## NbMo3SSe7 in P3m1, neutral interstitial Cu atom, 36-atom simulation cell, with respect to the elemental phases
HSE results
remark: doubtful: it includes the strain energy of another functional's geometry
ΔEf: 0.30 eV

## In5AlP6 in C2, neutral vacancy on the In sublattice (site 2 of 3), 36-atom simulation cell, with respect to the elemental phases
PET-OMat-S (machine-learned potential) results
ΔEf: 4.16 eV